{"formula": "reaction Ru(C6H6)(chd)* → Ru(cyclo[CCHCHCHCHCH])(chd)* + H* on Ru(0001) precovered with 3.8 NH per nm²", "case": "1.59 nm² cell, chd: 1,3-cyclohexadiene", "xc": "RPBE//rev-vdW-DF2", "remark": "any barrier to entering the layer is left out", "TS energy vs. gas-phase reactant [eV]": 1.38}